Computed values

Compound, Case, Method, Remark, Isotropic ¹¹⁵In hyperfine coupling [MHz], Principal ¹¹⁵In hyperfine value (smallest in size) [MHz], Principal ¹¹⁵In hyperfine value (middle in size) [MHz], Principal ¹¹⁵In hyperfine value (largest in size) [MHz]
amorphous In-Ga-Zn oxide (In:Ga:Zn = 3:2:1), "In atom (neighbours O at 2.04, 2.06, 2.07 and 2.07 Å; nearest metal Ga at 3.27 Å; 5.02 Å from the defect) at an O vacancy (charge +1; the missing O was bonded to 1 In, 1 Ga and 1 Zn; nearest metals Ga at 1.9 Å, Zn at 2.5 Å, In at 2.6 Å, In at 3.1 Å and Ga at 3.4 Å)", r²SCAN, not checked against measurements; a learned potential made the glass; it may ionize in a larger cell; this method's Ga and In couplings were 30 to 70% too small in two measured radicals; the isotropic part lacks core polarization; this form is never the stable one in HSE06, 186, 183, 183, 193
a-InGaZnO4 cooled at a rate of 3 × 10¹² K/s, "In atom (neighbours O at 2.10, 2.16, 2.19, 2.25, 2.25 and 2.43 Å; nearest metal In at 3.10 Å; 2.49 Å from the defect) at interstitial H (charge 0; as H on metal; nearest metals Zn at 1.8 Å, Zn at 1.9 Å, In at 2.5 Å, Ga at 2.8 Å and Zn at 3.4 Å)", HSE06 on r2SCAN geometries, a learned potential made the glass; the structure isn't a minimum in HSE06; this method's Ga and In couplings were 30 to 70% too small in two measured radicals; the isotropic part lacks core polarization; this form is never the stable one in HSE06, -96.1, -94.5, -95.1, -98.8
a-In-Ga-O (cation ratio In:Ga = 1:1), "In atom (neighbours O at 2.05, 2.11, 2.24 and 2.26 Å; nearest metal Ga at 2.93 Å; 1.87 Å from the defect) with the most spin in its sphere at an O vacancy (charge +1; the missing O was bonded to 3 In and 1 Ga; nearest metals In at 1.9 Å, In at 2.1 Å, Ga at 2.4 Å, In at 2.6 Å and In at 3.8 Å)", LAK on r2SCAN geometries, not checked against measurements; a learned potential made the glass; the isotropic part lacks core polarization; this form is never the stable one in HSE06, 3180, 3082, 3086, 3374
a-In–Ga–Zn–O with cation ratio In:Ga:Zn = 1:2:1, "In atom (neighbours O at 2.13, 2.13, 2.14, 2.16, 2.22 and 2.44 Å; nearest metal Zn at 3.02 Å; 3.61 Å from the defect) at an O vacancy (charge +1; the missing O was bonded to 3 Ga; nearest metals Ga at 1.8 Å, Ga at 1.9 Å, Ga at 2.1 Å, Zn at 2.7 Å and Ga at 3.6 Å)", HSE06 on r2SCAN geometries, not checked against measurements; a learned potential made the glass; this method's Ga and In couplings were 30 to 70% too small in two measured radicals; the isotropic part lacks core polarization; this form is never the stable one in HSE06, 43.6, 41.1, 41.6, 48.1
a-In-Ga-O (cation ratio In:Ga = 2:1), "In atom (neighbours O at 2.07, 2.14, 2.15 and 2.22 Å; nearest metal Ga at 3.05 Å; 2.13 Å from the defect) with the most spin in its sphere at an O vacancy (charge +1; the missing O was bonded to 4 In; nearest metals In at 2.1 Å, In at 2.2 Å, In at 2.4 Å, In at 2.5 Å and Ga at 3.4 Å)", HSE06 on r2SCAN geometries, not checked against measurements; a learned potential made the glass; it may ionize in a larger cell; this method's Ga and In couplings were 30 to 70% too small in two measured radicals; the isotropic part lacks core polarization; this form is never the stable one in HSE06, 1592, 1552, 1557, 1668
a-In–Ga–Zn–O with cation ratio In:Ga:Zn = 1:1:2, "In atom (neighbours O at 2.08, 2.12, 2.12, 2.14 and 2.57 Å; nearest metal Zn at 3.08 Å; 4.21 Å from the defect) at an O vacancy (charge +1; the missing O was bonded to 1 In, 1 Ga and 2 Zn; nearest metals Zn at 1.7 Å, Zn at 2.0 Å, In at 2.3 Å, Ga at 2.9 Å and Ga at 3.7 Å)", HSE06 on r2SCAN geometries, not checked against measurements; a learned potential made the glass; this method's Ga and In couplings were 30 to 70% too small in two measured radicals; the isotropic part lacks core polarization; this form is never the stable one in HSE06, 71.5, 70.4, 70.7, 73.4
a-In–Ga–Zn–O with cation ratio In:Ga:Zn = 2:1:2, "In atom (neighbours O at 2.09, 2.18, 2.20, 2.20 and 2.22 Å; nearest metal Zn at 3.05 Å; 4.85 Å from the defect) at an O vacancy (charge +1; the missing O was bonded to 2 In and 2 Zn; nearest metals Zn at 1.8 Å, Zn at 1.9 Å, In at 2.2 Å, In at 2.6 Å and Ga at 3.3 Å)", r²SCAN, not checked against measurements; a learned potential made the glass; it may ionize in a larger cell; this method's Ga and In couplings were 30 to 70% too small in two measured radicals; the isotropic part lacks core polarization; this form is never the stable one in HSE06, 89.2, 88.4, 88.7, 90.4
a-In–Ga–Zn–O with cation ratio In:Ga:Zn = 2:3:1, "In atom (neighbours O at 2.02, 2.06, 2.07 and 2.09 Å; nearest metal In at 3.19 Å; 2.45 Å from the defect) at an O vacancy (charge +1; the missing O was bonded to 2 In and 2 Ga; nearest metals Ga at 1.8 Å, Ga at 2.1 Å, In at 2.2 Å, In at 2.5 Å and Zn at 3.3 Å)", LAK on r2SCAN geometries, not checked against measurements; a learned potential made the glass; the isotropic part lacks core polarization; this form is never the stable one in HSE06, 133, 122, 124, 153